Relaxed structures from a DFT study of the reaction TaCl* → Ta* + Cl* on Al-terminated Al3Ta(110) precovered with 8.6 C per nm²

They can include metastable forms and reference structures, such as a clean host or a free molecule. Learned potentials proposed many of the starting structures, and made any amorphous part.

A slab (Al66C12Ta18), relaxed in rev-vdW-DF2 with the first 48 atoms held:
96
Lattice="10.8783 0 0 -2.7196 12.8247 0 0 0 25" pbc="T T F"
Al 1.36 2.138 6
Al 4.079 2.138 6
Al 6.799 2.138 6
Al 9.518 2.138 6
Al -1.36 6.412 6
Al 1.36 6.412 6
Al 4.079 6.412 6
Al 6.799 6.412 6
Al -1.36 10.687 6
Al 1.36 10.687 6
Al 4.079 10.687 6
Al 6.799 10.687 6
Al 0 0 7.36
Ta 2.72 0 7.36
Al 5.439 0 7.36
Ta 8.159 0 7.36
Ta 0 4.275 7.36
Al 2.72 4.275 7.36
Ta 5.439 4.275 7.36
Al 8.159 4.275 7.36
Al 0 8.55 7.36
Ta 2.72 8.55 7.36
Al 5.439 8.55 7.36
Ta 8.159 8.55 7.36
Al 1.36 2.138 8.72
Al 4.079 2.138 8.72
Al 6.799 2.138 8.72
Al 9.518 2.138 8.72
Al -1.36 6.412 8.72
Al 1.36 6.412 8.72
Al 4.079 6.412 8.72
Al 6.799 6.412 8.72
Al -1.36 10.687 8.72
Al 1.36 10.687 8.72
Al 4.079 10.687 8.72
Al 6.799 10.687 8.72
Ta 0 0 10.079
Al 2.72 0 10.079
Ta 5.439 0 10.079
Al 8.159 0 10.079
Al 0 4.275 10.079
Ta 2.72 4.275 10.079
Al 5.439 4.275 10.079
Ta 8.159 4.275 10.079
Ta 0 8.55 10.079
Al 2.72 8.55 10.079
Ta 5.439 8.55 10.079
Al 8.159 8.55 10.079
Al 3.998 2.083 11.319
Al 6.766 2.108 11.26
Al 9.526 2.116 11.298
Al 1.379 6.459 11.411
Al -1.443 10.648 11.357
Al 1.382 10.671 11.377
Al 4.039 10.724 11.441
Al 1.403 2.194 11.47
Al -1.36 6.438 11.51
Al 4.035 6.423 11.54
Al 6.819 6.351 11.509
Al 6.805 10.764 11.466
Ta 8.199 0.218 12.83
Ta 2.631 8.629 12.831
Ta 8.109 8.559 12.808
Al -0.071 8.679 12.767
Al 5.334 8.688 12.837
Al 8.091 3.765 12.851
Ta 5.369 3.975 12.864
Ta 0.143 12.601 12.897
Al 5.528 0.39 12.961
Ta 0.053 4.41 13.036
Al 0.019 0.487 13.189
C 6.618 2.215 13.34
C 0.765 2.436 13.346
C 6.886 5.314 13.359
C 0.805 10.498 13.395
C -1.124 6.989 13.564
C 4.165 7.171 13.615
Al 6.771 10.611 14.131
Al 0.806 6.874 14.229
Al -1.293 10.453 14.172
Al 4.189 10.852 14.159
Al 3.35 5.55 14.329
C -1.405 12.357 14.278
C 9.251 0.885 14.423
C 1.45 5.067 14.411
Al 6.041 6.789 14.365
C 4.141 0.498 14.484
C 4.142 3.75 14.491
Al 8.544 5.754 14.468
Al 2.204 3.216 14.569
C 9.209 3.865 14.553
Al 7.828 2.232 15.022
Al -0.391 2.375 14.975
Al 1.742 11.342 14.96
Al 5.204 2.157 15.064
Al 2.361 0.576 15.585
